Simulation summary

We ran r2SCAN+rVV10 on CsScIn2Br6 (P2_1/c, no. 14) and found that its field gradient Vzz (Cs) is -7.43 ×10²¹ V/m², its field gradient's asymmetry (Cs) is 0.87, its quadrupole coupling size (Cs) is 0.616 MHz, its highest NQR line (Cs) is 0.121 MHz, its field gradient Vzz (Sc) is 0.76 ×10²¹ V/m² and its field gradient's asymmetry (Sc) is 0.64.